Simulation summary

Y$_{3}$PtZn$_{3}$Si$_{2}$, thin (10$\bar{1}$0)-oriented layer, thickness ≈ 12 Å, indices referred to the ordered cell / HSE12 / calculated energy band gap: 0.0 eV
tetragonal Ga$_{8}$Sn (101) surface (I4/mmm), slab thickness = 8.0 Å / HSE12 / calculated energy band gap: 0.0 eV
ZrInTe (I4/mmm), (100) surface, 4.0 Å film / HSE06 hybrid DFT / calculated energy band gap: 0.0 eV
tetragonal Ba$_{5}$Zn$_{4}$Ga (101) surface (P4/mmm), slab thickness = 11.7 Å / HISS / calculated energy band gap: 0.0 eV